Simulation summary

SCAN gives HfVWC2 (space group R3m) an average DOS within approximately ±0.2 eV of the Fermi level of 0.289 states/eV per atom.
AM05 gives trigonal Nb₂TiCN₂ (space group P3m1, No. 156) an average DOS within approximately ±0.2 eV of the Fermi level of 0.456 states/eV per atom.
PBEsol predicts that rhombohedral tantalum vanadium selenide TaVSe₂ (space group R3̄m, No. 166) (on the lattice of TaVS2) has an average DOS within approximately ±0.2 eV of the Fermi level of 1.023 states/eV per atom and an average Fermi velocity of 3.579 10⁵ m/s.
LDA predicts that orthorhombic niobium molybdenum carbide NbMoC₂ (space group Pmm2, No. 25) (+0.5% biaxial strain in the (001) plane) has an average DOS within approximately ±0.2 eV of the Fermi level of 0.619 states/eV per atom, an average Fermi velocity of 3.717 10⁵ m/s, a strain energy per atom of 1.246 meV atom⁻¹ and an average in-plane stress (tensile positive) of 3.588 GPa.
AM05 predicts that tetragonal NbGeSb (space group P4/nmm, No. 129) has an average DOS within approximately ±0.2 eV of the Fermi level of 0.261 states/eV per atom.
r2SCAN gives cubic intermetallic Ce₃Tl (space group Pm3̄m, No. 221) (+1% biaxial strain in the (001) plane) an average DOS within approximately ±0.2 eV of the Fermi level of 1.655 states/eV per atom, an average Fermi velocity of 0.986 10⁵ m/s, a spin polarisation in the vicinity of the Fermi level of 68.93 % and a max. atomic spin moment m_s of 1.299 Bohr magnetons.
vdW-DF-cx predicts that monoclinic titanium tantalum vanadium silicide TiTaVSi₆ (space group P2, No. 3) (+2% uniaxial strain along [010]) has an average DOS within approximately ±0.2 eV of the Fermi level of 0.311 states/eV per atom.
PBE gives TaMoSSe3 (space group P3m1) an average DOS within approximately ±0.2 eV of the Fermi level of 0.443 states/eV per atom.
LDA predicts that orthorhombic cobalt nickel germanide CoNiGe₂ (space group Pmn2₁, No. 31) (-1% biaxial strain in the (001) plane) has an average DOS within approximately ±0.2 eV of the Fermi level of 0.369 states/eV per atom, a strain energy per atom of 2.300 meV atom⁻¹ and an average in-plane stress (tensile positive) of -2.922 GPa.
PBEsol gives tetragonal lanthanum manganese cobalt silicide La₂MnCoSi₂ (space group P4̄m2, No. 115) (+3.6% uniaxial strain along [110], other dimensions held) an average DOS within approximately ±0.2 eV of the Fermi level of 0.895 states/eV per atom and a strain energy per atom of 15.04 meV atom⁻¹.
r2SCAN predicts that CuPt-type GaAs₀.₅Sb₀.₅ (-2.25% biaxial strain in the (0001) plane) has an average DOS within approximately ±0.2 eV of the Fermi level of 0.009 states/eV per atom, a strain energy per atom of 12.31 meV atom⁻¹ and an average in-plane stress (tensile positive) of -3.445 GPa.
PBEsol predicts that tetragonal silver sodium oxide AgNaO (space group P4/mmm, No. 123) (remark: doubtful) has an average DOS within approximately ±0.2 eV of the Fermi level of 0.100 states/eV per atom.
PBE predicts that hexagonal ZnZr₄GeC₂ (space group P6̄m2, No. 187) (+2.4% uniaxial strain along [11-20], other dimensions held) has an average DOS within approximately ±0.2 eV of the Fermi level of 0.558 states/eV per atom, a strain energy per atom of 6.179 meV atom⁻¹ and a uniaxial normal stress (compression negative) of 5.182 GPa.
PBE predicts that monoclinic ordered Hf₀.₆Zr₀.₄N (space group C2/m, No. 12) (-2% uniaxial strain along [100]) has an average DOS within approximately ±0.2 eV of the Fermi level of 0.326 states/eV per atom, a strain energy per atom of 4.655 meV atom⁻¹ and a uniaxial normal stress (compression negative) of -6.338 GPa.
PBEsol predicts that trigonal Pb₃C₂Ge (space group P3m1, No. 156) (+3% uniaxial strain along [0001]) has an average DOS within approximately ±0.2 eV of the Fermi level of 0.282 states/eV per atom, a strain energy per atom of 3.885 meV atom⁻¹ and a uniaxial normal stress (compression negative) of 1.744 GPa.
PBEsol gives orthorhombic intermetallic TaVW₂ (space group Pmmm, No. 47) (on the lattice of TaTiW2) an average DOS within approximately ±0.2 eV of the Fermi level of 0.921 states/eV per atom and an average Fermi velocity of 4.938 10⁵ m/s.
PBE predicts that tetragonal VHf₃CN₃ (space group I4mm, No. 107) (-1% biaxial strain in the (001) plane) (remark: doubtful) has an average DOS within approximately ±0.2 eV of the Fermi level of 0.423 states/eV per atom, a strain energy per atom of 4.467 meV atom⁻¹ and an average in-plane stress (tensile positive) of -6.496 GPa.
PBE gives Bi-I (+1.5% shear strain between [0001] and [11-20]) (remark: doubtful: the average over energy may be far from the value at the Fermi level itself, and can even change the other way) an average DOS within approximately ±0.2 eV of the Fermi level of 0.081 states/eV per atom.
LDA gives tetragonal intermetallic FePt₂Pd (space group P4/mmm, No. 123) (on the lattice of FePt2Ni) an average DOS within approximately ±0.2 eV of the Fermi level of 1.189 states/eV per atom, an average Fermi velocity of 3.091 10⁵ m/s, a spin polarisation in the vicinity of the Fermi level of -39.69 % and a max. atomic spin moment m_s of 3.035 Bohr magnetons.
PBEsol predicts that orthorhombic intermetallic Fe₅Co₄Ni (space group Cmmm, No. 65) has an average DOS within approximately ±0.2 eV of the Fermi level of 0.983 states/eV per atom, a spin polarisation in the vicinity of the Fermi level of -70.62 % and a max. atomic spin moment m_s of 2.699 Bohr magnetons.
AM05 predicts that tetragonal lead cadmium hydride PbCdH₄ (space group P4/mmm, No. 123) has an average DOS within approximately ±0.2 eV of the Fermi level of 0.126 states/eV per atom.
PBEsol gives tetragonal potassium copper selenide KCu₄Se₃ (space group P4/mmm, No. 123) (+2.4% uniaxial strain along [100]) an average DOS within approximately ±0.2 eV of the Fermi level of 0.400 states/eV per atom, a strain energy per atom of 1.607 meV atom⁻¹ and a uniaxial normal stress (compression negative) of 1.241 GPa.
WC predicts that B1 ZrN has an average DOS within approximately ±0.2 eV of the Fermi level of 0.340 states/eV per atom and an average Fermi velocity of 10.03 10⁵ m/s.
PBE gives Mn2ZnAl (space group P4/mmm) (+2.25% shear strain between [110] and [001]) an average DOS within approximately ±0.2 eV of the Fermi level of 0.691 states/eV per atom, an average Fermi velocity of 3.737 10⁵ m/s, a spin polarisation in the vicinity of the Fermi level of -47.71 % and a max. atomic spin moment m_s of 2.535 Bohr magnetons.